DFT (r2SCAN) gives an In atom (neighbours O at 2.02, 2.15, 2.15, 2.23 and 2.37 Å; nearest metal Zn at 2.96 Å; 2.27 Å from the defect) at an O vacancy holding one H (charge 0; as H on metal; the missing O was bonded to 1 In, 1 Ga and 2 Zn; nearest metals In at 1.7 Å, In at 2.2 Å, In at 2.3 Å, Zn at 2.9 Å and Ga at 3.4 Å) in a-InGaZnO (In:Ga:Zn = 4:2:3) (remark: a learned potential made the glass; this form is never the stable one in HSE06) a s-projected atomic spin population (PAW sphere) of 0.019 electrons, a p component of the local spin magnetization in the PAW sphere of 0.028 electrons and an on-site d spin population (PAW sphere) of 0.010 electrons.
DFT (r2SCAN) gives a Ga atom (neighbours O at 1.81, 1.83 and 1.89 Å; nearest metal In at 2.97 Å; 1.86 Å from the defect) with the most spin in its sphere at an O vacancy (charge +1; the missing O was bonded to 3 In and 1 Ga; nearest metals Ga at 1.9 Å, In at 2.1 Å, In at 2.4 Å, In at 2.5 Å and In at 3.7 Å) in a-In-Ga-O (cation ratio In:Ga = 3:1) (remark: a learned potential made the glass; this form is never the stable one in HSE06) a s-projected atomic spin population (PAW sphere) of 0.052 electrons, a p component of the local spin magnetization in the PAW sphere of 0.072 electrons and an on-site d spin population (PAW sphere) of 0.013 electrons.